DFT results

With r2SCAN, we obtain for an O atom (bonded to 2 In and 1 Zn; 2.99 Å from the defect) at interstitial H (charge +1; as a hydroxyl; nearest metals Ga at 2.3 Å, Zn at 2.5 Å, In at 2.6 Å, Ga at 3.0 Å and In at 3.2 Å) in amorphous InGaZnO_x (In/Ga/Zn molar ratio 2/3/1) (remark: such values missed their lab check; a learned potential made the glass) a ¹⁷O C_Q of 4.55 MHz and a quadrupolar asymmetry of 0.70.